beta-Ga2O3 (C2/m), Br on O's site, on the O site with 3 Ga neighbours at a mean 1.91 Å, net spin 1 μB at charge +2 and 0 μB at charge +1 by DD-r2SCAN + one-dimensional multiphonon theory with HSE06 coupling (remark: one charge is never the lowest (negative U); the host also self-traps holes; from an extrapolated curve; the repulsion is overstated; such values missed their lab check badly, and real capture can be far faster) → σp(T = 300 K) for direct multiphonon capture of a hole at a defect of charge +1 2e-19 cm²
aluminum nitride (AlN), (V_Al + C_N) complex, overall spin moment 1 μB when the defect charge is +1, 0 μB when it is 0, metastable arrangement when it is +1 by r2SCAN + one-dimensional multiphonon theory with HSE06 coupling (remark: it has rearranged away from the named sites; one charge is never the lowest (negative U); the same atoms are lower as another defect; other routes probably dominate; such values missed their lab check badly, and real capture can be far faster) → electron-capture cross section of the +1 charge state at room temperature, direct multiphonon process 1e-24 cm²
m-HfO2, (Cu_i + Sc_Hf) complex, spin magnetic moments of 0 and 1 μB in charge states +2 and +1, respectively by r2SCAN + one-dimensional multiphonon theory with HSE06 coupling (remark: the host also self-traps holes; such values missed their lab check badly, and real capture can be far faster) → σp(T = 300 K) for direct multiphonon capture of a hole at a defect of charge +1 1.1e-17 cm²
zinc oxide (ZnO), Te_O center, spin magnetic moments of 1 and 0 μB in charge states +1 and 0, respectively by HISS + one-dimensional multiphonon theory with HSE06 coupling (remark: from an extrapolated curve; depends on where the coupling is taken; such values missed their lab check badly, and real capture can be far faster) → σp(T = 300 K) for direct multiphonon capture of a hole at a defect of charge 0 1.8e-17 cm²